Calculated properties

## AcSCl (F$\bar{4}$3m, #216), biaxially strained by +1% in the (111) plane
r²SCAN results
strain energy: 1.319 meV per atom
average in-plane normal stress (+ tensile, − compressive): 0.717 GPa

## CdPb$_3$S$_2$Se$_2$ (Pmm2, #25)
HSE results
V/N: 26.4 Å3/atom

## Ca$_2$La$_4$Pd$_5$Pt (I4/mmm, #139)
HSE results
V/N: 24.1 Å3/atom

## K$_2$Na$_2$Cu$_4$Te$_3$Se (Cm, #8)
r²SCAN results
calculated energy gap: 0.62 eV